DFT results

| Crystal | Case | Functional | Remark | Result |
|---|---|---|---|---|
| ZrO2(-111) (monoclinic, hydroxylated, bridging OH at 4.5 nm⁻²) | surface Zr atom (bonded to 6 O, and to F of the adsorbate; 1.6 Å below the adsorbate-free surface's top heavy atom) beside intact adsorbed CHF3, coverage 0.75 per nm² | HSE06 ΔSCF on r²SCAN+rVV10 geometries | its lab check passed, but had no case like this; less sure for a transition metal in a compound | Zr 3d5/2 chemical shift referenced to the substrate's own Zr 3d5/2 line -0.18 eV |
| bare β-Si3N4(0001) | Zr atom (bonded to 4 N, and to 3 N of the surface) of intact adsorbed Zr(NMe2)4, coverage 0.67 per nm² | HSE06 ΔSCF on r²SCAN+rVV10 geometries | not checked against measurements; the surface is metastable, as it has a lower form; partly dissociated, with a bond stretched by over 18%; less sure for a transition metal in a compound | Zr 3d5/2 binding energy shift referenced to Zr bonded to 4 N in gas-phase tetrakis(dimethylamido)zirconium 1.91 eV |
| adsorbate-free Ge(100) with buckled Ge-Ge dimers in a p(2×2) arrangement | Zr atom (bonded to 4 N, and to 2 Ge of the surface) of intact adsorbed Zr(NMe2)4, coverage 0.78 per nm² | HSE06 ΔSCF on r²SCAN+rVV10 geometries | not checked against measurements; less sure, as electrons probably drifted into a level that the hole pulls down; less sure for a transition metal in a compound | Zr 3d5/2 binding energy shift referenced to Zr bonded to 4 N in gas-phase tetrakis(dimethylamido)zirconium 0.51 eV |
| a-InGaZnO4 functionalized with OH at 6.9 groups/nm² | Zr atom (in Cl2Zr; bonded to 2 Cl, and to 3 O of the surface) of the adsorbed product of the step O-H* + O-ZrCl3* → (O)2ZrCl2* + HCl (earlier: ZrCl4 binds at O-H and loses Cl as HCl), coverage 0.86 per nm² | PBEsol ΔSCF on r²SCAN+rVV10 geometries | not checked against measurements; one small patch, and a learned potential made the glass; the surface is metastable, as it has a lower form; the product may have lower forms; less sure for a transition metal in a compound | EB(Zr 3d5/2) − EB(Zr 3d5/2 of Zr bonded to 4 Cl in gas-phase ZrCl4) -3.42 eV |